First-principles data

clean (100) surface of germanium with p(2×2) ordering of buckled dimers, Al atom (bonded to 3 C, and to 2 Ge of the surface) of intact adsorbed AlMe3, surface concentration Γ = 0.78 nm⁻²
functional: r²SCAN+rVV10
remark: at best metastable, as a reacted form is lower
minimum bond distance r<sub>min</sub>(Al–C): 1.95 Å
maximum bond distance r<sub>max</sub>(Al–C): 2.29 Å
smallest r(Al–Ge) to a substrate atom: 2.69 Å
length of the longest bond from aluminum to surface germanium: 2.70 Å
height h above the top non-H atom of the adsorbate-free slab: 1.0 Å

fluorite CaF<sub>2</sub>, interstitial boron (B<sub>i</sub>) diffusion, path: the lowest for long-range travel, charge -1
functional: DFT (r2SCAN)
remark: a rival form or path lies close; the supercell may bias an open shell's anisotropy; not checked against measurements
lowest principal component of the activation elastic dipole tensor, transition state minus the orientation average of the ground state (positive if the crystal expands): -4.6 eV
ΔP<sub>2</sub> (ΔP<sub>1</sub> ≤ ΔP<sub>2</sub> ≤ ΔP<sub>3</sub>), principal values of the saddle-point elastic dipole minus the orientation-averaged ground-state dipole, positive = expansive: -2.5 eV
largest principal value of the saddle-point elastic dipole tensor relative to the orientationally averaged ground-state dipole tensor (positive for lattice expansion): 6.5 eV